First-principles data

Q: What does DFT-PBEsol give for Cl3PY2 (P4/mmm, #123) (-4.5% biaxial strain in (100), no Poisson relaxation)?
A: The density of states N(E) averaged over approximately EF ± 0.2 eV is 0.216 states/eV per atom, the elastic strain energy is 70.34 meV/atom and the direction-averaged in-plane stress σip (positive for tension) is -10.44 GPa.

Q: What does LDA (VWN) give for Bi3Ca (Pm-3m, #221) (remark: doubtful)?
A: The density of states N(E) averaged over approximately EF ± 0.2 eV is 0.453 states/eV per atom and the average vF is 9.667 10⁵ m/s.

Task: estimate the DFT-PBE result for MnNiSeTe (P3m1, #156).
Answer: density of states N(E) averaged over approximately EF ± 0.2 eV 0.474 states/eV per atom, average vF 3.959 10⁵ m/s, degree of spin polarisation around EF 37.39 % and max. atomic spin moment ms 3.598 μB

Task: estimate the DFT-PBEsol result for L10 FeNi ([110], [001] shear strain component = +5.4%).
Answer: density of states N(E) averaged over approximately EF ± 0.2 eV 0.645 states/eV per atom, average vF 4.483 10⁵ m/s, degree of spin polarisation around EF -32.06 %, max. atomic spin moment ms 2.530 μB, elastic strain energy 14.46 meV/atom and σ_shear 7.870 GPa
In the lab, unstrained Fe0.5Ni0.5 (alloy, Fm-3m) shows an ordered moment of 2.6 μB (for Fe, neutron diffraction and magnetometry).

Q: What does DFT-PBEsol give for AsFe3P2Rh3 (Pm, #6) (ε_[010] = +2.25%, uniaxial)?
A: The density of states N(E) averaged over approximately EF ± 0.2 eV is 0.708 states/eV per atom, the degree of spin polarisation around EF is -75.66 % and the max. atomic spin moment ms is 2.420 μB.

Q: What does DFT-r2SCAN give for Al2NiRu (P4/mmm, #123)?
A: The density of states N(E) averaged over approximately EF ± 0.2 eV is 0.338 states/eV per atom and the average vF is 5.447 10⁵ m/s.

Task: estimate the revPBE result for vanadium nitride (Fm-3m, #225) (fixed NbN cell) (remark: doubtful).
Answer: density of states N(E) averaged over approximately EF ± 0.2 eV 1.224 states/eV per atom

Task: estimate the DFT (LDA) result for CrSe2TaTe2 (P-6m2, #187) (remark: not the ground state).
Answer: density of states N(E) averaged over approximately EF ± 0.2 eV 0.807 states/eV per atom, degree of spin polarisation around EF 34.66 % and max. atomic spin moment ms 2.228 μB

Task: estimate the DFT-PBE result for copper dialuminide (P-3m1, #164) (fixed NiAl2 cell).
Answer: density of states N(E) averaged over approximately EF ± 0.2 eV 0.239 states/eV per atom

Task: estimate the AM05 result for GaMn6Sn (P-6m2, #187) (without spin polarization).
Answer: density of states N(E) averaged over approximately EF ± 0.2 eV 2.217 states/eV per atom

Q: What does DFT-PBE give for Li3Cr2Zn3 (P4mm)?
A: The density of states N(E) averaged over approximately EF ± 0.2 eV is 0.513 states/eV per atom, the degree of spin polarisation around EF is -13.73 % and the max. atomic spin moment ms is 3.670 μB.

Q: What does DFT-PBE give for B2 MnPd (Pm-3m, #221) (remark: not the ground state)?
A: The density of states N(E) averaged over approximately EF ± 0.2 eV is 0.562 states/eV per atom, the degree of spin polarisation around EF is -51.47 % and the max. atomic spin moment ms is 3.845 μB.
In the lab, MnPd (CuAuI type, P4/mmm) shows an ordered moment of 4.4 μB (for Mn, 298 K, neutron diffraction).

Q: What does r2SCAN+rVV10 give for hcp yttrium (ε_[11-20] = +0.75%, uniaxial)?
A: The density of states N(E) averaged over approximately EF ± 0.2 eV is 1.846 states/eV per atom, the average vF is 2.827 10⁵ m/s, the elastic strain energy is 0.354 meV/atom and the applied uniaxial stress (σ > 0 for tension) is 0.424 GPa.

Task: estimate the DFT (LDA) result for Al2AsN (P4/mmm, #123).
Answer: density of states N(E) averaged over approximately EF ± 0.2 eV 0.172 states/eV per atom and average vF 3.767 10⁵ m/s

Q: What does DFT-r2SCAN give for Cu2Te2Tl (I4/mmm, #139)?
A: The density of states N(E) averaged over approximately EF ± 0.2 eV is 0.335 states/eV per atom.

Task: estimate the DFT-PBEsol result for Cd2SeTe (R-3m).
Answer: density of states N(E) averaged over approximately EF ± 0.2 eV 0.297 states/eV per atom and average vF 4.485 10⁵ m/s

Q: What does rev-vdW-DF2 give for a 2D sheet of Se4Te2Zr3 (fixed Pt3Se4Te2 cell)?
A: The density of states N(E) averaged over approximately EF ± 0.2 eV is 0.169 states/eV per atom.

Task: estimate the DFT-PBEsol result for Hg3Sb2 (Pn-3m, #224) (remark: doubtful).
Answer: density of states N(E) averaged over approximately EF ± 0.2 eV 0.449 states/eV per atom

Task: estimate the DFT (LDA) result for BeAg2SiC2 (P-6m2).
Answer: density of states N(E) averaged over approximately EF ± 0.2 eV 0.265 states/eV per atom

Q: What does DFT-PBE give for a 2D sheet of NbS5SeW2 (uniaxially strained by +3% along a shortest lattice vector, transverse dimensions unchanged)?
A: The density of states N(E) averaged over approximately EF ± 0.2 eV is 0.317 states/eV per atom, the elastic strain energy is 10.10 meV/atom and the 2D uniaxial stress σ (positive in tension) is 3.467 N/m.

Q: What does r2SCAN+rVV10 give for Pt2GeNi (Pmn21)?
A: The density of states N(E) averaged over approximately EF ± 0.2 eV is 0.698 states/eV per atom.

Task: estimate the WC result for TaWN2 (Imm2).
Answer: density of states N(E) averaged over approximately EF ± 0.2 eV 0.347 states/eV per atom and average vF 5.472 10⁵ m/s

Task: estimate the WC result for D03 triiron silicide.
Answer: density of states N(E) averaged over approximately EF ± 0.2 eV 0.715 states/eV per atom, average vF 2.689 10⁵ m/s, degree of spin polarisation around EF -7.53 % and max. atomic spin moment ms 2.603 μB
In experiments on Fe3Si (Fm-3m), the ordered moment is 2.2 μB (DO3, for Fe, Fe [B] site, 8 Fe neighbours).

Q: What does DFT-PBEsol give for Co3Ge2PtSi2 (Pm, #6) (remark: doubtful: the average over energy may be far from the value at the Fermi level itself, and can even change the other way)?
A: The density of states N(E) averaged over approximately EF ± 0.2 eV is 0.411 states/eV per atom.

Q: What does DFT-r2SCAN give for Fe2NiPt (I4/mmm, #139)?
A: The density of states N(E) averaged over approximately EF ± 0.2 eV is 0.564 states/eV per atom, the average vF is 5.201 10⁵ m/s, the degree of spin polarisation around EF is -54.93 % and the max. atomic spin moment ms is 3.196 μB.

Task: estimate the DFT (LDA) result for CaO3Os (I4/mcm, #140).
Answer: density of states N(E) averaged over approximately EF ± 0.2 eV 0.561 states/eV per atom

Q: What does DFT-PBE give for CuPtSn2 (P-3m1, #164) (-0.8% (0001) biaxial strain)?
A: The density of states N(E) averaged over approximately EF ± 0.2 eV is 0.347 states/eV per atom and the average vF is 9.417 10⁵ m/s.

Q: What does DFT-PBEsol give for AgTi3 (Pm-3n, #223) (remark: doubtful: the average over energy may be far from the value at the Fermi level itself, and can even change the other way)?
A: The density of states N(E) averaged over approximately EF ± 0.2 eV is 1.187 states/eV per atom.

Task: estimate the DFT-PBEsol result for rock salt scandium nitride (fixed HfN cell).
Answer: density of states N(E) averaged over approximately EF ± 0.2 eV 0.027 states/eV per atom, Hill shear modulus 158.7 GPa, VRH-averaged elastic modulus E 375.1 GPa, elastic stiffness c11 389.9 GPa, elastic stiffness c12 99.76 GPa and elastic stiffness c44 168.5 GPa

Q: What does DFT-r2SCAN give for molybdenum mononitride (P63/mmc, #194) (+1.6% (0001) biaxial strain)?
A: The density of states N(E) averaged over approximately EF ± 0.2 eV is 0.386 states/eV per atom.

Task: estimate the DFT-PBEsol result for Co2Mo (Fd-3m, #227) (+1.2% (001) biaxial strain).
Answer: density of states N(E) averaged over approximately EF ± 0.2 eV 1.653 states/eV per atom, degree of spin polarisation around EF -23.83 %, max. atomic spin moment ms 0.652 μB and direction-averaged in-plane stress σip (positive for tension) 5.194 GPa

Task: estimate the WC result for Mo5W2 (C2/m, #12).
Answer: density of states N(E) averaged over approximately EF ± 0.2 eV 0.575 states/eV per atom